SevenNet-0 (machine-learned potential) predicts that trigonal Ba3Sc2HfO9 (space group P-3m1, No. 164) (+0.5% biaxial strain parallel to (0001)) has a volume of 15.0 Å3/atom.

SevenNet-l3i5+D3(BJ) (machine-learned potential) predicts that In5N2P2Sb (space group R3m) (at 2 GPa) has a volume of 21.8 Å3/atom.